WRh4Zn3 [P4/mmm], neutral Zn vacancy by r²SCAN with the RPA's correction -> RPA-corrected E_f(V_Zn) 1.64 eV